| compound | method | remark | diffusion activation energy along [001], including any defect formation [eV] |
|---|---|---|---|
| Hf diffusion along the Σ5 (310)[001] symmetric tilt grain boundary in fcc Rh | DFT-r2SCAN | this method missed its lab check | 2.27 |